GaBSi$_4$P$_2$ in I-4, no. 82; GGA-PBEsol; shear modulus (Hill average): 71.63 GPa; Young's modulus (Hill average): 173.7 GPa; highest zone-centre vibration of the computed cell: 677.0 cm⁻¹; energy of mixing from BSi2P and GaSi2P in the I-42d structure: 55.73 meV/atom; Poisson's ratio (Hill average): 0.212; Vickers hardness (empirical estimate): 10.82 GPa
Mn5Si3-type pentatitanium trisilicide; r²SCAN; density of states within about 0.4 eV of the Fermi level: 0.639 states/eV per atom